Calculated properties

At the r2SCAN+rVV10 level, Al0.75Sc0.25N in the sodium chloride structure with Be occupying 12.5% of the cation positions and 4.17% of the N positions left vacant to balance the charge (zero stress, one Al30Sc12Be6N46 special quasirandom structure (SQS)) shows a mean qB(Al) of 2.52 e, a mean qB(Sc) of 1.89 e, a mean qB(Be) of 1.72 e and a mean qB(N) of -2.36 e.
According to r2SCAN+rVV10, HfO2 in the orthorhombic Pbcn structure with 3.12% Al and 3.12% Nb substitution on the cation sublattice (zero stress, one Hf30AlNbO64 special quasirandom structure (SQS)) has a mean qB(Al) of 2.60 e, a mean qB(Hf) of 2.74 e, a mean qB(Nb) of 2.91 e and a mean qB(O) of -1.37 e.
At the r2SCAN+rVV10 level, ZrO2 in the tetragonal P42/nmc structure with Al replacing 12.5% of the cations and F replacing 6.25% of the anions (zero stress, one Zr28Al4O60F4 special quasirandom structure (SQS)) shows a mean qB(Al) of 2.60 e, a mean qB(Zr) of 2.69 e, a mean qB(O) of -1.37 e and a mean qB(F) of -0.86 e.
According to r2SCAN+rVV10, zinc blende Al0.75Sc0.25N with Y on 4.17% of the cation sites (stress-free, one quasi-random Al34Sc12Y2N48 cell) has a mean qB(Al) of 2.48 e, a mean qB(Sc) of 1.86 e, a mean qB(Y) of 1.95 e and a mean qB(N) of -2.31 e.
At the r2SCAN+rVV10 level, cubic zinc-blende AlN with 8.33% of the cations substituted by Zn and 8.33% by Hf (zero stress, one Al40Zn4Hf4N48 special quasirandom structure (SQS)) shows a mean qB(Al) of 2.49 e, a mean qB(Hf) of 2.29 e, a mean qB(Zn) of 1.06 e and a mean qB(N) of -2.35 e.
At the r2SCAN+rVV10 level, wurtzite AlN co-doped with Mg (8.33% of cation sites) and Ti (8.33% of cation sites) (zero stress, one Al40Mg4Ti4N48 special quasirandom structure (SQS)) shows a mean qB(Al) of 2.50 e, a mean qB(Mg) of 1.69 e, a mean qB(Ti) of 2.05 e and a mean qB(N) of -2.39 e.
At the r2SCAN+rVV10 level, zinc blende AlN with Y on 50% of the cation sites (stress-free, one quasi-random Al24Y24N48 cell) shows a mean qB(Al) of 2.47 e, a mean qB(Y) of 1.94 e and a mean qB(N) of -2.20 e.
According to r2SCAN+rVV10, layered hexagonal (held flat) Al0.75Sc0.25N with B on 8.33% of the cation sites (clamped to the wurtzite phase's (0001) plane at +2% biaxial strain, one quasi-random Al32Sc12B4N48 cell) has a mean qB(Al) of 2.51 e, a mean qB(B) of 2.25 e, a mean qB(Sc) of 1.87 e and a mean qB(N) of -2.33 e.